DFT results

r²SCAN+rVV10 run on orthorhombic Cd2ZnSe3 (space group Imm2) finished: heat of formation = -0.75 eV per atom
r²SCAN+rVV10 run on rhombohedral HgIn4P4S (space group R3m) finished: heat of formation = -0.34 eV per atom